- Sc4GaSnO (Cmcm): r²SCAN DOS at EF with SOC 0.54 per eV per atom
- Fe1 Ga1 Ir6 (P4/mmm): r²SCAN DOS at EF with SOC 0.90 per eV per atom
- Ba1 Cu1 O5 Pu1 (C2/c): r²SCAN DOS at EF with SOC 0.12 per eV per atom
- Ba2 Pt4 Sb3 Zn1 (P-4m2): r²SCAN DOS at EF with SOC 0.44 per eV per atom
- Cr3 In1 Pt12 (P4/mmm): r²SCAN DOS at EF with SOC 1.05 per eV per atom
- Ag1 Pd12 Sn3 (P4/mmm): r²SCAN DOS at EF with SOC 0.69 per eV per atom
- Co9 Si2 Th1 (I41/amd): r²SCAN DOS at EF with SOC 0.68 per eV per atom
- YThOsGa (Amm2): r²SCAN DOS at EF with SOC 0.71 per eV per atom